DFT results

DFT-PBE gives Sc4AlInN6 (Pm, No. 6) (remark: doubtful: it includes the strain energy of another functional's geometry) an E_mix (ref. Sc2InN3 and Sc2AlN3, both P21/m) of 27.01 meV per atom.